DFT results

Within DFT-PBEsol, Lu2Se3 in C2/m is found to have an elastic Debye temperature of 232.8 K. LaNi2Mg in R-3m was studied in DFT-PBEsol (remark: doubtful), where its Drude plasma energy (along c) equals 2.916 eV. Within PBEsol+U, Zn2GaPN4 in I-4 (+3% biaxial strain in the (001) plane) is found to have a theoretical smallest direct gap of 3.332 eV. Within r2SCAN+D3(BJ), Na2AgAsSe4 in I-4 (remark: without LO-TO splitting) is found to have a highest zone-center phonon of 284 cm⁻¹. Within SevenNet-l3i5 (machine-learned potential), Ga4SiO4 in I-4 is found to have a lowest optical phonon at the zone centre (negative if imaginary) of 105.8 cm⁻¹. CsLiOsO4 in I-4 was studied in DFT-PBEsol (remark: doubtful), where its mean electronic relative permittivity equals 2.981 and its long-wavelength refractive index (mean over directions) equals 1.727. Within DFT-PBEsol, TaAgGe2 in P4/nmm is found to have a density of states within about 0.2 eV of the Fermi level of 0.325 states/eV per atom, a shear modulus (Hill average) of 60.27 GPa, a Young's modulus (Hill average) of 159.2 GPa, an elastic constant C11 of 219.8 GPa, an elastic constant C12 of 158.7 GPa and an elastic constant C13 of 97.32 GPa. Within hybrid DFT (HSE06), Mg2TaAlB8 in P6/mmm is found to have a formation energy of -0.34 eV per atom. Zn6S3Se2Te in P-4m2 was studied in Stillinger-Weber (force field) (remark: without LO-TO splitting), where its highest zone-center phonon equals 436 cm⁻¹. Within hybrid DFT (HSE06), VNb2 in I4/mmm (on the lattice of VW2) is found to have a theoretical band gap of 0.00 eV. Within DFT (r2SCAN), Sn3Ge3Se4Te2 in Cm is found to have a bulk modulus of 30 GPa. Within vdW-DF3-opt2, Zn3NCl2I in Pm is found to have a volume of 21.4 Å³ per atom.